With HSE06, we obtain for Mg17 O32 V6 (space group R3̄m) a calculated least direct gap of 4.02 eV, a density of 3.47 g/cm³ and an energy above competing phases of 45 meV/atom.